First-principles data

1. α-cristobalite SiO$_{2}$(101) at a single-silanol coverage of 4.9 groups/nm², etch step (*CH2)Si(CH3)3 + HF(g) + H2O(g) → *CH3 + H2O(g) + SiF(CH3)3(g) (HF breaking the last Si-C back bond, with H2O as the proton's relay), 1.63 nm² slab model: HSE06-D3(BJ)//r²SCAN+rVV10 (remark: r2SCAN+rVV10 missed its lab check on barriers) activation barrier (from the adsorbed state) 1.75 eV, transition-state energy (relative to the separated reactants) 0.39 eV, reverse barrier (from the adsorbed products) 2.32 eV, overall barrier (largest rise from any state to a later one, desorption included) 1.75 eV